First-principles data

wurtzite GaN, complex of a Mn dopant on a Ga site and an As dopant on a N site (Mn_Ga–As_N), charge -1, spin 5/2, about C3v symmetry, nucleus: Ga with 3 N at 1.94 to 1.95 Å and 1 As at 2.25 Å, 3.84 Å from the atom with the most spin, mean of 3 alike; r²SCAN on HSE06 geometries (remark: the isotropic part lacks core polarization; in a test radical the isotropic part was over 25% off the all-electron value); A_iso(⁶⁹Ga) 12.4 MHz; ⁶⁹Ga anisotropic hyperfine parameter b (A∥ = a + 2b) 0.82 MHz